With hybrid DFT (HSE06), we obtain for a (11-20) film of Zn2YBaGe2 (~8 Å thick, indexed on the ordered crystal's axes, outermost Zn replaced by Cd) a mean density of states in a window of roughly ±0.2 eV centred on E_F of 0.647 states/eV per atom.
Calculations on hexagonal AlZnNb4C2 [P-6m2] with r2SCAN+SOC yield a mean density of states in a window of roughly ±0.4 eV centred on E_F of 0.426 states/eV per atom.
Calculations on monoclinic SnPd2Ag3 [C2] with DFT (r2SCAN) yield a ΔH_f of -0.2 eV per atom.
With HSE12s, we obtain for a Se-on-S substitution (site 2 of 4) in monoclinic W3NbS4Te4 [Pm] (substitution level 1/8) a mean density of states in a window of roughly ±0.4 eV centred on E_F of 0.273 states/eV per atom.
Calculations on Bi substituting for Sn in MoRh6Sn [P4/mmm] (1 in 4) with r2SCAN+SOC (remark: doubtful: it includes the strain energy of another functional's geometry) yield a substitutional energy of 1.5 eV.
With DFT (r2SCAN), we obtain for the (001) surface of Hf2IrPd [C2/m] (6.6 Å film) a mean density of states in a window of roughly ±0.2 eV centred on E_F of 0.854 states/eV per atom.
Calculations on a Sn-on-Sb substitution in orthorhombic ordered In0.5Al0.5P0.5Sb0.5 [Pmc2_1] (substitution level 1/8) with hybrid DFT (HSE06) (remark: doubtful) yield a substitutional energy of 1.1 eV.
With r2SCAN+SOC, we obtain for an Ag-on-Mg substitution in tetragonal Y3Mg4Sr [P4/mmm] (substitution level 1/16) (remark: doubtful: it includes the strain energy of another functional's geometry) a substitutional energy of -0.3 eV.
Calculations on a Se-on-Br substitution in cubic MoCs2Br6 [Fm-3m] (substitution level 1/24) with OFR2 yield a mean density of states in a window of roughly ±0.4 eV centred on E_F of 0.356 states/eV per atom, a spin polarization around the Fermi energy of 99.18 %, a net spin magnetization integrated over the cell of 7.006 Bohr magnetons and a maximum local spin moment of 1.722 Bohr magnetons.
Calculations on Ga4PAs2Bi [P-4m2] with hybrid DFT (HSE06) yield a theoretical band gap E_g of 0.4 eV.
With PET-OMat-S (machine-learned potential), we obtain for the neutral Cu vacancy in monoclinic Sn2Ni3CuSb [Cm] (35-atom supercell, elemental reference states) a formation energy of 0.5 eV.
Calculations on Ta substituting for Nb in NbMo7 [P4/mmm] (1 in 4) with r2SCAN+SOC (remark: doubtful: it includes the strain energy of another functional's geometry) yield a substitutional energy of -0.2 eV.